Within PBEsol, HfZrSi2O8 (I-4m2) (under biaxial strain of +1% in the (110) plane) is found to have an E_strain of 2.085 meV per atom and an avg. in-plane stress (+ = tension) of 3.244 GPa. Within PBE, FeNiSi2 (P2_1) (ε = +3% along [100], all other strain components zero) is found to have an E_strain of 9.841 meV per atom and a uniaxial tensile stress (negative in compression) of 9.176 GPa. ordered Si0.5Ge0.25Sn0.25 (P3m1) (under biaxial strain of -1.5% in the (0001) plane) was studied in PBE, where its E_strain equals 5.503 meV per atom and its avg. in-plane stress (+ = tension) equals -2.336 GPa. NbMoCo4 (F-43m) (+2% uniaxial strain along [111]) was studied in MACE-MPA-0 (machine-learned potential), where its E_strain equals 2.419 meV per atom and its uniaxial tensile stress (negative in compression) equals 2.974 GPa. Within optB88-vdW, ZrSn3S8 (C2/m) (+1% uniaxial strain along [010]) is found to have an E_strain of 0.794 meV per atom and a uniaxial tensile stress (negative in compression) of 1.065 GPa. Within MACE-MPA-0 (machine-learned potential), FeCoNi (Amm2) (+3% biaxial strain in the (001) plane, other dimensions held) is found to have an E_strain of 23.95 meV per atom and an avg. in-plane stress (+ = tension) of 10.45 GPa. ordered GaP0.6As0.4 (R3m) (-1% uniaxial deformation along [0001]) was studied in PBEsol, where its E_strain equals 1.067 meV per atom and its uniaxial tensile stress (negative in compression) equals -1.496 GPa. ordered Sc0.6Al0.4N (Immm) (shear strain of +3% between the [100] and [001] directions) was studied in PET-OMat-S (machine-learned potential), where its E_strain equals 2.814 meV per atom and its shearing stress (τ) equals 2.914 GPa. Within PBEsol, rhombohedral perovskite LaAlO3 (under biaxial strain of -2% in the (0001) plane) is found to have an E_strain of 12.80 meV per atom and an avg. in-plane stress (+ = tension) of -9.460 GPa. Fe2CoNiB4 (Pm) (shear strain of +3.6% between the [100] and [010] directions) was studied in PET-OMat-S (machine-learned potential), where its E_strain equals 6.020 meV per atom and its shearing stress (τ) equals 6.724 GPa. Within CHGNet 0.3.0 (machine-learned potential), Na2CrFeF6 (C2/m) (-2% biaxial strain in the (001) plane) is found to have an E_strain of 2.488 meV per atom and an avg. in-plane stress (+ = tension) of -1.680 GPa. Within PET-OMat-S (machine-learned potential), Ba4OBr6 (P6_3mc) (-1.5% uniaxial deformation along [0001]) is found to have an E_strain of 0.661 meV per atom and a uniaxial tensile stress (negative in compression) of -0.397 GPa. ordered Ge0.5Sn2.5N4 (F-43m) (-3% uniaxial deformation along [001]) was studied in SCAN, where its E_strain equals 8.167 meV per atom and its uniaxial tensile stress (negative in compression) equals -6.563 GPa. Within LDA, a sheet of InI (uniaxial strain ε_yy = +0.5%, y in-plane and ⊥ shortest lattice vector) is found to have an E_strain of 0.023 meV per atom and a uniaxial stress (tension positive) of 0.031 N/m. MoPb2 (P6422) (-0.75% uniaxial strain along [1-100]) was studied in MACE-MPA-0 (machine-learned potential), where its E_strain equals 0.260 meV per atom and its uniaxial tensile stress (negative in compression) equals -0.513 GPa. Within PBE, ordered Sc0.5In0.5N (C2/m) (ε = +2.4% along [001], all other strain components zero) (remark: doubtful) is found to have an E_strain of 6.433 meV per atom.